Computed values

Calculations on cubic cesium potassium indium iodide (Cs<sub>2</sub>KInI<sub>6</sub>) (Fm-3m, No. 225) with PBEsol (remark: doubtful) yield a direction-averaged hole mass m<sub>h</sub> (harmonic mean) of 1.105 m0. Calculations on trigonal TiSiC<sub>2</sub> (P3m1, No. 156) (P3m1 order with 38% unlike pairs) with r2SCAN yield a direction-averaged hole mass m<sub>h</sub> (harmonic mean) of 0.723 m0. With PBEsol, we obtain for tetragonal cadmium scandium sulfide (CdSc<sub>2</sub>S<sub>4</sub>) (I-4, No. 82) a direction-averaged hole mass m<sub>h</sub> (harmonic mean) of 2.434 m0. With PBE, we obtain for trigonal gallium aluminum nitride (GaAl<sub>2</sub>N<sub>3</sub>) (P3m1, No. 156) (+3% uniaxial strain along [0001]) (remark: doubtful) a direction-averaged hole mass m<sub>h</sub> (harmonic mean) of 0.539 m0. With r2SCAN, we obtain for Ga3AlB2N6 (Cm) (remark: doubtful) a direction-averaged hole mass m<sub>h</sub> (harmonic mean) of 0.733 m0. With r2SCAN, we obtain for GaScBN3 (P3m1) a direction-averaged hole mass m<sub>h</sub> (harmonic mean) of 0.630 m0. With LDA, we obtain for orthorhombic PbCl<sub>2</sub> (+0.75% biaxial strain in the (010) plane) a direction-averaged hole mass m<sub>h</sub> (harmonic mean) of 3.484 m0. With PBE, we obtain for tetragonal lead zirconium titanium oxide (Pb<sub>2</sub>ZrTiO<sub>6</sub>) (P4mm, No. 99) (-3.6% biaxial strain in the (100) plane, other dimensions held) a direction-averaged hole mass m<sub>h</sub> (harmonic mean) of 0.468 m0, a strain energy per atom of 26.82 meV/atom and an average in-plane stress (tensile positive) of -8.965 GPa. With SCAN, we obtain for Sc2InGaO6 (R3) a direction-averaged hole mass m<sub>h</sub> (harmonic mean) of 1.835 m0. With r2SCAN, we obtain for orthorhombic lithium chromium oxide (Li<sub>2</sub>CrO<sub>4</sub>) (Cmcm, No. 63) a direction-averaged hole mass m<sub>h</sub> (harmonic mean) of 1.932 m0. With r2SCAN, we obtain for orthorhombic Al<sub>8</sub>P<sub>7</sub>As (Pmm2, No. 25) a direction-averaged hole mass m<sub>h</sub> (harmonic mean) of 0.354 m0. With PBE, we obtain for GeSiO4 (F-43m) (remark: doubtful) a direction-averaged hole mass m<sub>h</sub> (harmonic mean) of 1.718 m0. With LDA, we obtain for matlockite (PbFCl) (P4/nmm, No. 129) (+1.5% biaxial strain in the (001) plane) a direction-averaged hole mass m<sub>h</sub> (harmonic mean) of 1.565 m0. Calculations on monoclinic indium gallium aluminum arsenide (InGa<sub>2</sub>Al<sub>2</sub>As<sub>5</sub>) (Cm, No. 8) (+2% uniaxial strain along [010]) with PBE yield a direction-averaged hole mass m<sub>h</sub> (harmonic mean) of 0.094 m0, a strain energy per atom of 2.785 meV/atom and an applied uniaxial stress (σ > 0 for tension) of 1.817 GPa. With PBEsol, we obtain for trigonal YAl<sub>4</sub>BN<sub>6</sub> (P3m1, No. 156) a direction-averaged hole mass m<sub>h</sub> (harmonic mean) of 0.734 m0. With PBEsol, we obtain for SrZrO3 (Pnma) (-1% uniaxial strain along [010]) (remark: doubtful) a direction-averaged hole mass m<sub>h</sub> (harmonic mean) of 3.192 m0. Calculations on orthorhombic GeSi<sub>5</sub> (Pmma, No. 51) (-0.8% uniaxial strain along [010]) with GFN1-xTB (tight binding) yield a direction-averaged hole mass m<sub>h</sub> (harmonic mean) of 0.281 m0, a strain energy per atom of 0.542 meV/atom and an applied uniaxial stress (σ > 0 for tension) of -0.970 GPa. With PBEsol, we obtain for monoclinic lanthanum copper aluminum oxide (La<sub>4</sub>CuAlO<sub>8</sub>) (C2/m, No. 12) (remark: doubtful: the gap is so narrow that the bands may be inverted) a direction-averaged hole mass m<sub>h</sub> (harmonic mean) of 3.276 m0. Calculations on CaPbSn2O6 (Pmm2) with PBEsol (remark: doubtful) yield a direction-averaged hole mass m<sub>h</sub> (harmonic mean) of 1.944 m0. Calculations on MgZnO2 (R3m) with PBE yield a direction-averaged hole mass m<sub>h</sub> (harmonic mean) of 0.752 m0. Calculations on tetragonal magnesium titanium oxide (Mg<sub>2</sub>TiO<sub>4</sub>) (P4<sub>1</sub>22, No. 91) (-3% biaxial strain in the (001) plane) with LDA yield a direction-averaged hole mass m<sub>h</sub> (harmonic mean) of 1.788 m0, a strain energy per atom of 12.97 meV/atom and an average in-plane stress (tensile positive) of -6.783 GPa. Calculations on SnSi2O6 (C222) with PBE (remark: doubtful) yield a direction-averaged hole mass m<sub>h</sub> (harmonic mean) of 1.988 m0. Calculations on a sheet of SnSSe (+2.25% uniaxial strain in its plane, at right angles to a shortest lattice vector) with MS2 yield a direction-averaged hole mass m<sub>h</sub> (harmonic mean) of 0.399 m0. With PBEsol, we obtain for monoclinic K<sub>2</sub>BaGeO<sub>4</sub> (C2, No. 5) (on the lattice of K2PbGeO4) a direction-averaged hole mass m<sub>h</sub> (harmonic mean) of 1.933 m0. Calculations on Hf3TiO8 (Amm2) with SCAN (remark: doubtful) yield a direction-averaged hole mass m<sub>h</sub> (harmonic mean) of 1.585 m0. Calculations on orthorhombic SnGeO<sub>4</sub> (Pnc2, No. 30) (-3% biaxial strain in the (001) plane) with rev-vdW-DF2 (remark: doubtful) yield a direction-averaged hole mass m<sub>h</sub> (harmonic mean) of 0.766 m0. With PBEsol, we obtain for cubic magnesium bismuth hydride (Mg<sub>3</sub>BiH<sub>3</sub>) (Pm-3m, No. 221) a direction-averaged hole mass m<sub>h</sub> (harmonic mean) of 0.541 m0, an isotropic shear modulus μ (Hill approximation) of 23.47 GPa, a Hill-averaged Young's modulus of 58.18 GPa, an elastic tensor component C<sub>11</sub> of 83.21 GPa and an elastic tensor component C<sub>12</sub> of 14.21 GPa. Calculations on Y2AgCuCl8 (P-4) with PBE (remark: doubtful) yield a direction-averaged hole mass m<sub>h</sub> (harmonic mean) of 9.335 m0. With PBE+rVV10L, we obtain for tetragonal PbGeTi<sub>2</sub>O<sub>6</sub> (I4mm, No. 107) (-3% biaxial strain in the (001) plane) a direction-averaged hole mass m<sub>h</sub> (harmonic mean) of 0.870 m0. Calculations on orthorhombic gallium aluminum nitride (GaAlN<sub>2</sub>) (Pmn2<sub>1</sub>, No. 31) (+0.8% biaxial strain in the (001) plane) with LDA yield a direction-averaged hole mass m<sub>h</sub> (harmonic mean) of 0.567 m0. Calculations on trigonal indium gallium sulfide (InGaS<sub>2</sub>) (P3m1, No. 156) with LDA yield a direction-averaged hole mass m<sub>h</sub> (harmonic mean) of 0.288 m0. Calculations on trigonal Al<sub>3</sub>PAs<sub>2</sub> (P3m1, No. 156) with r2SCAN yield a direction-averaged hole mass m<sub>h</sub> (harmonic mean) of 0.299 m0.